DFT results

Sr2Pd4AuBi3 (P-4m2, tetragonal) was studied in r²SCAN+rVV10, where its interband ε2 (3 eV) equals 7.6 and its interband ε2 (5 eV) equals 7.1.
Within r2SCAN meta-GGA, BaAl2Ge2 (I4/mmm) is found to have an interband ε2 (3 eV) of 18 and an interband ε2 (5 eV) of 6.0.
Within r2SCAN meta-GGA, TiGaAl4 (Cmc21, orthorhombic) is found to have an interband ε2 (3 eV) of 26 and an interband ε2 (5 eV) of 8.4.
Within r2SCAN meta-GGA, Pt8InGa2 (C2/m) is found to have an interband ε2 (0.5 eV) of 81, an interband ε2 (0.75 eV) of 58, an interband ε2 (1 eV) of 45, an interband ε2 (1.25 eV) of 37, an interband ε2 (1.5 eV) of 31 and an interband ε2 (2 eV) of 21.
Y3Ru2Cu (P4/mmm, tetragonal) was studied in r2SCAN meta-GGA, where its interband ε2 (3 eV) equals 9.0 and its interband ε2 (5 eV) equals 9.7.
Within r2SCAN meta-GGA, Nb2BAs (P63/mmc, hexagonal) is found to have an interband ε2 (3 eV) of 17 and an interband ε2 (5 eV) of 15.
Ti4ZnInO2 (P-6m2) was studied in r2SCAN meta-GGA, where its interband ε2 (0.5 eV) equals 66, its interband ε2 (0.75 eV) equals 51, its interband ε2 (1 eV) equals 35, its interband ε2 (1.25 eV) equals 32, its interband ε2 (1.5 eV) equals 31 and its interband ε2 (2 eV) equals 22.
Within r2SCAN meta-GGA, Li7Sn2 (Cmmm) is found to have an interband ε2 (3 eV) of 12 and an interband ε2 (5 eV) of 4.8.
Ca3Sc2Bi4 (C2/m, monoclinic) was studied in r²SCAN+rVV10, where its interband ε2 (3 eV) equals 12 and its interband ε2 (5 eV) equals 8.7.
Within r2SCAN meta-GGA, SrMg2GeSi (I4mm) is found to have an interband ε2 (0.5 eV) of 8.6, an interband ε2 (0.75 eV) of 6.2, an interband ε2 (1 eV) of 6.6, an interband ε2 (1.25 eV) of 7.4, an interband ε2 (1.5 eV) of 14 and an interband ε2 (2 eV) of 17.
Within r2SCAN meta-GGA, Y3Ga4Al2 (C2/m, monoclinic) is found to have an interband ε2 (0.5 eV) of 20, an interband ε2 (0.75 eV) of 11, an interband ε2 (1 eV) of 9.1, an interband ε2 (1.25 eV) of 14, an interband ε2 (1.5 eV) of 21 and an interband ε2 (2 eV) of 14.
Within r2SCAN meta-GGA, Heusler Pd2TiSn is found to have an interband ε2 (0.5 eV) of 21, an interband ε2 (0.75 eV) of 23, an interband ε2 (1 eV) of 29, an interband ε2 (1.25 eV) of 20, an interband ε2 (1.5 eV) of 14 and an interband ε2 (2 eV) of 16.